According to r²SCAN+rVV10, 3.1 S-for-O substitutions per nm² on initially bare anatase TiO2(001) (1.28 nm² surface cell) (remark: from a provisional projection; the starting surface has a lower form) has a ⟨ICOHP⟩ of S–Ti bonds, added S bound to 2 Ti of -4.08 eV and an average covalent bond order ICOBI between S and Ti for newly added S bonded to 2 Ti of 0.97.